Calculated properties

NbTaS<sub>3</sub>Te (No. 156)
functional: rVV10
bulk modulus B: 49 GPa

Ni<sub>2</sub>AuGa (No. 123)
functional: DFT-PBEsol
bulk modulus B: 191 GPa

Mg<sub>2</sub>CoZn<sub>3</sub> (No. 166)
functional: hybrid DFT (HSE06)
bulk modulus B: 88 GPa

IrRuCuAl (No. 216)
functional: MACE-MPA-0 (machine-learned potential)
bulk modulus B: 210 GPa

ZrCoZnIn (No. 216)
functional: SevenNet-l3i5 (machine-learned potential)
bulk modulus B: 126 GPa

CsLiHgTe2 (I-4m2)
functional: PET-MAD-S 1.6 (machine-learned potential)
bulk modulus B: 19 GPa

Y2SeS2 (C2/c)
functional: DFT-PBEsol
bulk modulus B: 55 GPa

In4AlP4Sb (Imm2)
functional: PET-OMAD-S (machine-learned potential)
bulk modulus B: 62 GPa

Ni<sub>5</sub>Sn (No. 65)
functional: DFT-PBEsol
bulk modulus B: 202 GPa

Cu3AlGa2S6 (C2/m)
functional: DFT-PBEsol
bulk modulus B: 79 GPa

LaPdSn (No. 187)
functional: DFT-PBEsol
bulk modulus B: 81 GPa

ordered HgS<sub>0.5</sub>Se<sub>0.5</sub> (No. 186)
functional: PET-OMAD-S (machine-learned potential)
bulk modulus B: 53 GPa

ScAsO<sub>4</sub> (No. 65)
functional: DFT-PBEsol
bulk modulus B: 197 GPa

K2NaTa3O9 (P-3m1)
functional: DFT-PBEsol
bulk modulus B: 204 GPa

Al2CO (R-3m)
functional: DFT-PBEsol
bulk modulus B: 195 GPa

TiTa<sub>2</sub>Mo<sub>6</sub> (No. 162)
functional: DFT-PBEsol
bulk modulus B: 244 GPa